First-principles data

La₂CoPtGe₄ (110) surface (Amm2, orthorhombic), 6.1 Å thick film
functional: vdW-DF
density of states within about 0.2 eV of the Fermi level: 0.550 states/eV per atom